Task: estimate the HSE06-D3(BJ)//r2SCAN+rVV10 with a ωB97M-V cluster correction result for the reaction O-H* + Si2Cl6 → O-Si(SiCl3)Cl2* + HCl (first ligand exchange; SiCl3 = trichlorosilyl) on OH-saturated 4H-SiC(0001) surface, one OH per top Si (in-plane supercell area of 0.98 nm²) (remark: not checked against measurements; on the hexagonally stacked one of this polytype's two terraces).
Answer: reactant adsorption energy (negative if bound) -0.61 eV, overall reaction energy ΔE (isolated reactants → isolated products) -0.32 eV, net energy change for adsorption plus surface reaction, starting from separated reactants and excluding product desorption -0.54 eV and desorption energy E<sub>des</sub> of the gaseous product 0.21 eV

Q: What does PBEsol give for the band of the Si-H stretch of SiH bonded to two Ge and Si (one mode per cell) at the reacting site after the step PH3(g) → PH2* + H* (at the two atoms of one dimer (bare Si and bare Si)) on clean Si0.25Ge0.75(001)-2×1 (2.5 nm² cell) (remark: the product may have lower forms)?
A: The average length of the bonds undergoing the stretching vibration is 1.507 Å.

Q: What does HSE06 give for a Si vacancy with added 2 H near the interface of amorphous SiO2 on amorphous InGaZnO4 (1.8 Å into the amorphous SiO2 from interface 1) (remark: one site in one model; includes a wider rearrangement of the stack; not checked against measurements)?
A: The E<sub>b</sub> relative to 2 free H atoms (positive if bound), at fixed charge q = +2 is 9.33 eV, the E<sub>b</sub> relative to 2 free H atoms (positive if bound), at fixed charge q = +1 is 8.78 eV, the E<sub>b</sub> relative to 2 free H atoms (positive if bound), at fixed charge q = 0 is 8.89 eV, the total binding energy with respect to 2 isolated H atoms (positive = stable), Fermi level at the a-InGaZnO<sub>4</sub> valence band edge is 9.33 eV and the energy released on binding 2 free H atoms, for E<sub>F</sub> at mid-gap of amorphous InGaZnO<sub>4</sub> is 9.11 eV.

Q: What does HISS give for S on Si's site next to Zn on Si's site in diamond cubic Si in Fd-3m (net spin 1 μB at charge +1 and 0 μB at charge 0) (remark: this method missed its lab check)?
A: The charge-state transition level (0/+1) referenced to the VBM is 0.14 eV and the charge-state transition level (0/+1) under the CBM is 1.27 eV.

Task: estimate the r2SCAN+rVV10 result for a reconstructed, F-bearing fluorinated wurtzite ZnO(10-10) surface with 4.5 HF/nm² adsorbed (surface area of 1.34 nm² per cell) (remark: a rebuilt layer, which a real surface needn't reach; from a provisional projection).
Answer: average ICOHP of the intact O–Zn back bonds before surface modification (lifted surface O bonded to 1 added H) -1.99 eV and ICOHP_avg of retained O–Zn back bonds following the modification step (lifted surface O coordinated by 1 introduced H) -2.14 eV

Q: What does r2SCAN on r2SCAN+rVV10 geometries give for a W atom (in Cl2OW; bonded to O and 2 Cl, and to 2 Rh of the surface) of reacted WOCl4 (split into Cl2OW (on Rh) and 2 × Cl (on Rh)) on bare Rh(111) (coverage 1.01 per nm²) (remark: other products may be lower)?
A: The atoms-in-molecules (AIM) charge on W in the ground state is 1.93 e, the q<sub>Bader</sub>(W) with the core hole (hole charge included) is 1.50 e and the adsorbate Bader electron gain in the core-hole state (overstates charge transfer) is 1.22.

Task: estimate the ωB97M-V//ωB97X-D3(BJ) (ωB97X-V for some structures) result for the reactant complex of the gas-phase oxidative addition Ru(cymene) + Si2H6 → Ru(cymene)(SiH3)2 (triplet; cymene: p-cymene) (remark: not checked against measurements).
Answer: enthalpy minus the summed enthalpies of the isolated reactants, all at 298 K -16.5 kJ mol⁻¹

Task: estimate the ωB97M-V//r2SCAN+rVV10 result for the reaction Mg(OCH3)2* → Mg vacancy + Mg(OCH3)2(g) at a top Mg atom (originally bonded to 5 F) on MgF<sub>2</sub>(110) (surface area of 1.58 nm² per cell) (remark: not checked against measurements; a state may be metastable).
Answer: etch product desorption energy 6.03 eV

Task: estimate the optB88-vdW on rev-vdW-DF2 geometries result for an ordered monolayer of the carboxylic acid C12H24O2 (R-COOH → RCOO* + H*, R = undecyl, H* on a surface anion) on bare α-Al2O3(0001) (remark: not checked against measurements; a small difference, which magnifies errors).
Answer: reaction energy per additional molecule as coverage goes from 2.56 to 3.41 nm⁻² (negative if favourable) -3.8 eV

Task: estimate the r2SCAN on HSE06 geometries result for P on the Ga site (P<sub>Ga</sub>) in GaP (charge +1, spin 1/2, about C3v symmetry, nucleus: Ga with 4 P at 2.34 to 2.36 Å, 2.34 Å from the atom with the most spin, mean of 3 alike).
Answer: spin-up minus spin-down electron count in the atom's Voronoi cell 0.010 electrons

Task: estimate the PBEsol ΔSCF on r2SCAN+rVV10 geometries result for a Cl atom (in ClH2Si; bonded to Si; accepting an H bond from O) of reacted SiH2Cl2 (split into ClH2Si (on O) and Cl (on Ta)) on am-Ta<sub>2</sub>O<sub>5</sub> with a surface OH concentration of 4.7 per nm² (θ = 0.79 nm⁻²) (remark: not checked against measurements; one small patch, and a learned potential made the glass; the surface is metastable, as it has a lower form; other products may be lower).
Answer: Cl 2p3/2 XPS chemical shift referenced to the Cl atom bonded to Si in the free SiH<sub>2</sub>Cl<sub>2</sub> molecule -1.75 eV

Task: estimate the rev-vdW-DF2 result for an ordered monolayer of the thiol C12H23F3S (R-SH → RS* + H*, R = 12,12,12-trifluorododecyl, H* on a surface anion) on bare GaN(10-10) (4.06 molecules per nm², 2 per cell) (remark: this kind of calculation missed its lab check; such tilts were far too large).
Answer: average tail tilt angle from the surface normal 45.5 degrees